{"compound": "orthorhombic Pca2₁ ZrO₂", "system": "stress-free", "method": "DFT (PBEsol)", "average low-frequency dielectric constant at constant strain": 26.4, "κ along the long axis a (static, fixed strain)": 22.7, "static dielectric constant along b at fixed strain": 29.0, "ε_c at fixed strain (static, polar axis)": 27.4}